Computed values

Within PET-OMat-S (machine-learned potential), PdTi3 [No. 223] is found to have a maximum phonon frequency at Γ (simulation cell) of 301.5 cm⁻¹.